| Crystal | System | Functional | Remark | Result |
|---|---|---|---|---|
| Hf(NH2)CpCl2 adsorbed on Hf/N-terminated HfN(100) | - | rev-vdW-DF2 | - | shortest bond from adsorbate Hf to surface N 2.28 Å; shortest bond from adsorbate Hf to surface Hf 3.08 Å; shortest bond from adsorbate C to surface Hf 2.82 Å; shortest bond from adsorbate Cl to surface Hf 2.56 Å; shortest bond from adsorbate N to surface Hf 2.24 Å; longest Hf-C bond length within the adsorbate 2.55 Å |
| pristine (111) facet of Pt | ordered monolayer of the carboxylic acid C19H38O2 (R-COOH → RCOO* + ½ H2, R = octadecyl), 4.28 molecules/nm², 2 per cell | r2SCAN+rVV10 on rev-vdW-DF2 geometries | not checked against measurements | reaction energy per molecule (from the uncoated surface and the gas, negative if favourable) -1.90 eV; work function of the uncoated surface 5.84 eV |